DFT results

formula & case & method & remark & result \\
\hline
bare Ru(0001) surface & tetrakis(tert-butoxo)hafnium adsorbed on a full inhibitor layer of (dimethylamino)trimethylsilane (bound by SiMe3(NMe2) → SiC5H14N* + ½ H2; 1.9 per nm²), simulation cell cross-section 1.57 nm² & r2SCAN+rVV10 & - & shortest Hf–H distance between the molecule and an inhibitor (Hf in the molecule, H in the inhibitor) 2.95 Å; z-position of the precursor Hf relative to the top heavy atom of the undisturbed layer 3.1 Å \\
hydroxylated (0001) face of hexagonal wurtzite ZnO with OH in bridging positions at 5.6 groups per nm² & tetrakis(dimethylamido)hafnium adsorbed on a full inhibitor layer of aniline (bound by aniline + OH* → C6H6N* + H2O; 4.9 per nm²), simulation cell cross-section 1.44 nm² & r2SCAN+rVV10 & the polar slab has an unscreened field & shortest Hf–H distance between the molecule and an inhibitor (Hf in the molecule, H in the inhibitor) 3.12 Å; z-position of the precursor Hf relative to the top heavy atom of the undisturbed layer 3.8 Å; Bader charge of the adsorbate 0.01 e \\
bare Co(0001) surface & HfCl4 adsorbed on a full inhibitor layer of butylphosphonic acid (bound by BuPO3H2 → PC4H10O3* + ½ H2; 5.4 per nm²), simulation cell cross-section 1.47 nm² & r2SCAN+rVV10 & - & shortest Hf–H distance between the molecule and an inhibitor (Hf in the molecule, H in the inhibitor) 2.81 Å; z-position of the precursor Hf relative to the top heavy atom of the undisturbed layer 3.2 Å; Bader charge of the adsorbate 0.00 e \\
bare Cu(111) surface & (cyclopentadienyl)trimethoxohafnium adsorbed on a full inhibitor layer of acetic acid (bound by AcOH → C2H3O2* + ½ H2; 6.7 per nm²), less one molecule per cell,, simulation cell cross-section 1.48 nm² & r2SCAN+rVV10 & - & shortest Hf–H distance between the molecule and an inhibitor (Hf in the molecule, H in the inhibitor) 3.04 Å; z-position of the precursor Hf relative to the top heavy atom of the undisturbed layer 2.4 Å; Bader charge of the adsorbate 0.00 e \\
amorphous SiO2 with 4.1 OH per nm² & (cyclopentadienyl)tris(dimethylamido)hafnium adsorbed on a full inhibitor layer of octylphosphonic acid (bound by OctPO3H2 + OH* → PC8H18O3* + H2O; 4.1 per nm²), less one molecule per cell,, 1.45 nm² cell & r2SCAN+rVV10 & one patch of a glass that a learned potential made; the reference layer relaxed to a lower form; the slab has a lower form & shortest Hf–H distance between the molecule and an inhibitor (Hf in the molecule, H in the inhibitor) 3.08 Å; z-position of the precursor Hf relative to the top heavy atom of the undisturbed layer 1.4 Å; Bader charge of the adsorbate 0.02 e \\
bare W(110) surface & HfCl4 adsorbed on a full inhibitor layer of butanal (bound by butanal → C4H7O* + ½ H2; 4.0 per nm²), simulation cell cross-section 1.48 nm² & r2SCAN+rVV10 & - & shortest Hf–H distance between the molecule and an inhibitor (Hf in the molecule, H in the inhibitor) 2.60 Å; z-position of the precursor Hf relative to the top heavy atom of the undisturbed layer 1.5 Å; Bader charge of the adsorbate 0.01 e \\
bare Rh(111) surface & HfCl4 adsorbed on a full inhibitor layer of butanethiol (bound by BuSH → C4H9S* + ½ H2; 7.0 per nm²), less one molecule per cell,, simulation cell cross-section 0.99 nm² & r2SCAN+rVV10 & r2SCAN+rVV10's magnetism here may be an artefact; the reference layer relaxed to a lower form & shortest Hf–H distance between the molecule and an inhibitor (Hf in the molecule, H in the inhibitor) 2.98 Å; z-position of the precursor Hf relative to the top heavy atom of the undisturbed layer 2.9 Å; Bader charge of the adsorbate -0.01 e \\
0.50 ML O/Mo(110) in the (2×1) phase (3-fold hollow sites) & tetrakis(dimethylamido)hafnium adsorbed on a full inhibitor layer of butanethiol (bound by BuSH → C4H9S* + ½ H2; 5.0 per nm²), less one molecule per cell,, simulation cell cross-section 1.82 nm² & r2SCAN+rVV10 & the reference layer relaxed to a lower form & shortest Hf–H distance between the molecule and an inhibitor (Hf in the molecule, H in the inhibitor) 3.40 Å; z-position of the precursor Hf relative to the top heavy atom of the undisturbed layer 1.9 Å; Bader charge of the adsorbate 0.02 e \\
amorphous Si3N4 with 4.3 NH2 and 4.3 NH per nm² & tetrakis(dimethylamido)hafnium adsorbed on a full inhibitor layer of octylphosphonic acid (bound by OctPO3H2 + NH2* → PC8H18O3* + NH3; 4.3 per nm²), less one molecule per cell,, 1.16 nm² cell & r2SCAN+rVV10 & one patch of a glass that a learned potential made; the reference layer relaxed to a lower form; the slab has a lower form & shortest Hf–H distance between the molecule and an inhibitor (Hf in the molecule, H in the inhibitor) 3.38 Å; z-position of the precursor Hf relative to the top heavy atom of the undisturbed layer 2.6 Å; Bader charge of the adsorbate 0.02 e \\
Si$_{0.5}$Ge$_{0.5}$(100) with Si-OH and Ge-H on every dimer, zigzagging between the two sides of the row & HfCl4 adsorbed on a full inhibitor layer of (dimethylamino)trimethylsilane (bound by SiMe3(NMe2) + H* → SiC3H9* + C2H7N; 3.3 per nm²), simulation cell cross-section 1.22 nm² & r2SCAN+rVV10 & one random arrangement of the alloy & shortest Hf–H distance between the molecule and an inhibitor (Hf in the molecule, H in the inhibitor) 3.31 Å; z-position of the precursor Hf relative to the top heavy atom of the undisturbed layer 2.9 Å \\
bare cubic TaN(100), distorted & tetrakis(dimethylamido)hafnium adsorbed on a full inhibitor layer of aniline (bound by aniline → C6H6N* + ½ H2; 3.9 per nm²), 1.54 nm² cell & r2SCAN+rVV10 & its electronic state is in doubt; the ideal slab's distortion is peculiar to this cell & shortest Hf–H distance between the molecule and an inhibitor (Hf in the molecule, H in the inhibitor) 3.29 Å; z-position of the precursor Hf relative to the top heavy atom of the undisturbed layer 3.1 Å; Bader charge of the adsorbate 0.00 e \\
adsorbate-free (111) surface of CoSi$_{2}$ whose outermost trilayer is Si-Co-Si & tetrakis(dimethylamido)hafnium adsorbed on a full inhibitor layer of (dimethylamino)trimethylsilane (bound by SiMe3(NMe2) → SiC5H14N* + H*; 2.7 per nm²), simulation cell cross-section 1.10 nm² & r2SCAN+rVV10 & - & shortest Hf–H distance between the molecule and an inhibitor (Hf in the molecule, H in the inhibitor) 3.04 Å; z-position of the precursor Hf relative to the top heavy atom of the undisturbed layer 2.7 Å; Bader charge of the adsorbate 0.01 e \\